Calculated properties

r2SCAN, with independent particles run on Y5Al2Te2 (Cmce) finished: film's extinction coefficient k at 365 nm = 1.50, film's refractive index n at 365 nm = 2.42